Crystal & Space group & Method & Result \\
\hline
Hg2CdGeF6 & C2/m & r2SCAN+rVV10 & nearest-neighbour bond length d(Ge–F) 1.77 Å; nearest-neighbour bond length d(Cd–F) 2.31 Å; nearest-neighbour bond length d(Hg–Cd) 2.72 Å \\
ScZrCSe & P-6m2 & r2SCAN & nearest-neighbour bond length d(Zr–C) 2.32 Å; nearest-neighbour bond length d(Sc–C) 2.38 Å; nearest-neighbour bond length d(Sc–Se) 2.73 Å; nearest-neighbour bond length d(Zr–Se) 2.81 Å \\
Ca4Ti4GeSi3O20 & P1 & r2SCAN & nearest-neighbour bond length d(Si–O) 1.63 Å; nearest-neighbour bond length d(Ge–O) 1.75 Å; nearest-neighbour bond length d(Ti–O) 1.83 Å; nearest-neighbour bond length d(Ca–O) 2.25 Å \\
CsPOS2 & Immm & r2SCAN+rVV10 & nearest-neighbour bond length d(P–O) 1.67 Å; nearest-neighbour bond length d(P–S) 1.95 Å; nearest-neighbour bond length d(Cs–S) 3.64 Å \\